| Crystal | Space group | System | Theory | Result |
|---|---|---|---|---|
| titanium orthosilicate | Imm2 | (110) slab, 14.6 Å thick | LAK | ionization potential 6.49 eV |
| Hf2ZrWC4 | C2/m | - | r2SCAN | density of states within about 0.2 eV of the Fermi level 0.276 states/eV per atom |
| bismuth tellurium iodide | P63mc | - | PBE+D3(BJ) | hole mass (harmonic mean over directions) 0.648 m_e |
| SnSi2N4 | P21/m | (010) surface, 6.1 Å film | HSE06@PBE | theoretical smallest direct gap 1.818 eV |
| Ag3Pt | Pm-3m | (111) slab, 9.3 Å thick | LDA | work function 5.20 eV |
| In6AlGaN8 | Pm | - | PET-MAD-S 1.6 (machine-learned potential) | volume 14.3 Å³/atom |
| Cs2GaBSe6 | P21 | - | AM05 | formation energy -0.68 eV/atom |
| HfZrCN | R3m | substitutional sulfur on the carbon site (SC), 1 of 7 replaced | LDA | substitution energy -0.20 eV |